With PBEsol, we obtain for NiTeSe (space group Pmn2<sub>1</sub>) (on the lattice of PdTeSe) a resistivity ρ at 300 K of 50.6 micro-ohm cm.

Calculations on Cu<sub>2</sub>Au (space group Immm) with PBEsol yield a resistivity ρ at 300 K of 2.7 micro-ohm cm.

Calculations on V<sub>2</sub>Pd (space group Fd-3m) with r2SCAN (remark: doubtful) yield a resistivity ρ at 300 K of 73.8 micro-ohm cm.

Calculations on SrCu2In2 (space group I4/mmm) with PBEsol yield a resistivity ρ at 300 K of 10.6 micro-ohm cm.

Calculations on Hf<sub>2</sub>Pd<sub>3</sub>Ag (space group P4mm) with r2SCAN yield a resistivity ρ at 300 K of 9.0 micro-ohm cm.

With r2SCAN, we obtain for MgScCuZn (space group F-43m) a resistivity ρ at 300 K of 14.7 micro-ohm cm.

With r2SCAN, we obtain for BaSrAu<sub>2</sub> (space group P4/mmm) a resistivity ρ at 300 K of 22.2 micro-ohm cm.

Calculations on Ti<sub>2</sub>NbC<sub>2</sub> (space group C2/c) with PBEsol yield a resistivity ρ at 300 K of 24.4 micro-ohm cm.

With PBEsol, we obtain for Ga<sub>3</sub>NPSb (space group P3m1) (remark: doubtful) a resistivity ρ at 300 K of 95.5 micro-ohm cm.

Calculations on MoPd<sub>3</sub> (space group P6<sub>3</sub>/mmc) with r2SCAN yield a resistivity ρ at 300 K of 19.2 micro-ohm cm.

With PBEsol, we obtain for Mg<sub>2</sub>Rh<sub>4</sub>AlSi (space group P4/mmm) a resistivity ρ at 300 K of 3.5 micro-ohm cm.

With r2SCAN, we obtain for Y<sub>2</sub>PdCdAl<sub>4</sub> (space group Amm2) a resistivity ρ at 300 K of 38.1 micro-ohm cm.

Calculations on Co<sub>2</sub>TaSi<sub>2</sub> (space group I4/mmm) with r2SCAN yield a resistivity ρ at 300 K of 12.8 micro-ohm cm.

With PBEsol, we obtain for SrMgAg5 (space group I-4m2) a resistivity ρ at 300 K of 9.8 micro-ohm cm.

With PBEsol, we obtain for Ti<sub>3</sub>MoC<sub>3</sub>N (space group Amm2) a resistivity ρ at 300 K of 28.1 micro-ohm cm.

With PBEsol, we obtain for Ta<sub>3</sub>CN<sub>2</sub> (space group Cm) a resistivity ρ at 300 K of 21.4 micro-ohm cm.